Simulation summary

Compound & Case & Theory & Remark & Result \\
\hline
antiparallel bilayer of CdI$_2$-type ZnBr$_2$ on ZrSe$_2$ with AbC BaC stacking & registry given bottom first, anions in caps, strained to a shared lattice constant a & rev-vdW-DF2 with spin-orbit coupling & not checked against measurements & E$_{VBM}$(Γ) − E$_{vac}$ (top side) -5.498 eV; share of the VBM partial charge density in layer 1 from the bottom 100 %; share of the VBM partial charge density in layer 2 from the bottom 0.00 %; CB edge position (M point) vs. top vacuum level -5.287 eV; fraction of the CBM probability density in layer 1 from the bottom 99 %; fraction of the CBM probability density in layer 2 from the bottom 1 % \\
AbbA-BccB-CaaC-BccB-stacked 4-layer GaSe & sites labeled bottom to top, uppercase for anions and lowercase for cations & optB86b-vdW & not checked against measurements & VB edge position relative to E$_{vac}$ on the upper side -5.389 eV; E$_{CBM}$ w.r.t. the vacuum above the top surface -4.285 eV \\
parallel GeI$_2$ homobilayer with the stacking sequence AbC BcA & sites labeled bottom to top, uppercase for anions and lowercase for cations & optB86b-vdW & not checked against measurements & VB edge position relative to E$_{vac}$ on the upper side -5.905 eV; E$_{CBM}$ w.r.t. the vacuum above the top surface -3.849 eV \\
WS$_2$ multilayer of 6 layers in AbA CaC AbA CaC AbA BcB order & sites labeled bottom to top, uppercase for anions and lowercase for cations & rev-vdW-DF2 & not checked against measurements & VB edge position relative to E$_{vac}$ on the upper side -5.427 eV; E$_{CBM}$ w.r.t. the vacuum above the top surface -4.372 eV \\
bilayer of GaSe-type Ga2SSe (Se-Ga-Ga-S from the bottom) on GaSe in AbbA CaaC stacking & registry given bottom first, anions in caps, strained to a shared lattice constant a & r2SCAN+rVV10 & not checked against measurements & valence-band maximum (VBM) energy referenced to the upper vacuum level, at a fraction 0.17 of the path from Γ to K -6.006 eV; share of the VBM partial charge density in layer 1 from the bottom 49 %; share of the VBM partial charge density in layer 2 from the bottom 51 %; CBM energy at the Γ point referenced to the top-surface vacuum level -3.879 eV; fraction of the CBM probability density in layer 1 from the bottom 21 %; fraction of the CBM probability density in layer 2 from the bottom 79 % \\
α-In$_2$Se$_3$-type AlGaSeTe$_2$ monolayer, atomic planes Te/Al/Se/Ga/Te from bottom to top & reversed form, fourfold metal above, in the cell of the polar form with fourfold metal below & GGA-PBEsol & not checked against measurements; the polar form is unstable & VB edge position relative to E$_{vac}$ on the upper side -4.292 eV; E$_{CBM}$ w.r.t. the vacuum above the top surface -3.582 eV \\
bilayer of GaSe-type Ga2SeTe (Te-Ga-Ga-Se from the bottom) on ZrSe2 in AbC BccB stacking & registry given bottom first, anions in caps, strained to a shared lattice constant a & rev-vdW-DF2 with spin-orbit coupling & not checked against measurements; rough, as the gap is nearly or fully closed & E$_{VBM}$(Γ) − E$_{vac}$ (top side) -4.993 eV; share of the VBM partial charge density in layer 1 from the bottom 2 %; share of the VBM partial charge density in layer 2 from the bottom 98 %; CB edge position (M point) vs. top vacuum level -5.297 eV; fraction of the CBM probability density in layer 1 from the bottom 98 %; fraction of the CBM probability density in layer 2 from the bottom 2 % \\
1L Ga$_2$SSe$_2$ (α-In$_2$Se$_3$ prototype, bottom→top S-Ga-Se-Ga-Se) & reversed form, fourfold metal above, in the cell of the polar form with fourfold metal below & LDA & not checked against measurements & VB edge position relative to E$_{vac}$ on the upper side -4.963 eV; E$_{CBM}$ w.r.t. the vacuum above the top surface -3.747 eV \\
SnSSe-on-GaSe bilayer, AbbA BaC stacked, with the SnSSe layer ordered S-Sn-Se upward & registry given bottom first, anions in caps, strained to a shared lattice constant a & r2SCAN+rVV10 & not checked against measurements & valence-band maximum (VBM) energy referenced to the upper vacuum level, at a fraction 0.21 of the path from Γ to K -5.770 eV; share of the VBM partial charge density in layer 1 from the bottom 92 %; share of the VBM partial charge density in layer 2 from the bottom 8 %; CB edge position (M point) vs. top vacuum level -5.119 eV; fraction of the CBM probability density in layer 1 from the bottom 2 %; fraction of the CBM probability density in layer 2 from the bottom 98 % \\
a bilayer of H-MoSeTe (Te-Mo-Se from the bottom) on H-MoSeTe (Se-Mo-Te from the bottom) in AbA CbC stacking & sites lettered from the bottom, anions in capitals & rev-vdW-DF2 with spin-orbit coupling & not checked against measurements & VBM energy at K with the top-side vacuum level set to zero -5.606 eV; share of the VBM partial charge density in layer 1 from the bottom 50 %; share of the VBM partial charge density in layer 2 from the bottom 50 %; conduction-band minimum (CBM) located 0.58 of the way from Γ to K, measured from the upper-surface vacuum level -4.509 eV; fraction of the CBM probability density in layer 1 from the bottom 50 %; fraction of the CBM probability density in layer 2 from the bottom 50 % \\
bilayer of α-In2Se3-type In2Te3 (fourfold side up) on α-In2Se3-type In2Te3 (fourfold side down) in AbBcA CaBbC stacking & sites labeled bottom to top, uppercase for anions and lowercase for cations & LDA & not checked against measurements; a layer's own planes slip at some shifts, so it may keep its form only by symmetry & VB edge position relative to E$_{vac}$ on the upper side -4.621 eV; E$_{CBM}$ w.r.t. the vacuum above the top surface -4.298 eV \\
PtSSe on PtSe$_2$ with the Se plane at the interface (Se-Pt-S upward), AbC AbC stacking & registry given bottom first, anions in caps, strained to a shared lattice constant a & optB86b-vdW & not checked against measurements & VB edge position relative to E$_{vac}$ on the upper side -5.888 eV; E$_{CBM}$ w.r.t. the vacuum above the top surface -5.350 eV \\
parallel-stacked bilayer ZnCl$_2$ of CdI$_2$ type with AbC–AbC layer sequence & sites labeled bottom to top, uppercase for anions and lowercase for cations & optB86b-vdW & not checked against measurements & VB edge position relative to E$_{vac}$ on the upper side -7.894 eV; E$_{CBM}$ w.r.t. the vacuum above the top surface -3.555 eV \\